Computed values

At the SevenNet-0 (machine-learned potential) level, the (010) surface of Sr2PtZn [P21/m] (4.4 Å film) shows a surface energy of 0.41 J/m².

At the PET-OMat-S (machine-learned potential) level, the (112̄0) face of VLa₂MgO₆ [R3̄, No. 148] (8.3 Å thin film) shows a surface energy of 0.92 J/m².